According to r2SCAN+rVV10, a P2<sub>1</sub>/c Pd<sub>7</sub>Se<sub>2</sub>(001)/Fm-3m Au(110) junction, fit 4 has a work of separation of 2.56 J/m², a shortest distance across of 2.59 Å and a contact potential of -0.292 eV.
According to r2SCAN+rVV10, P63/mmc InGaO3(11-20) on Cmcm Sr2Ta2O7(010) has a work of separation of 1.05 J/m², a shortest distance across of 2.18 Å and an interface dipole of 0.127 eV.
According to r2SCAN+rVV10, C2/m Al2O3(100) on Pmmn CrSBr(001) has a work of separation of 0.239 J/m², a shortest distance across of 3.36 Å and an interface dipole of 0.116 eV.
According to r2SCAN+rVV10, a Pnnm PtGe<sub>2</sub>(101)/Pm-3m ScRh<sub>3</sub>(100) junction, fit 2 has a work of separation of 3.80 J/m², a shortest distance across of 2.35 Å and a contact potential of -0.556 eV.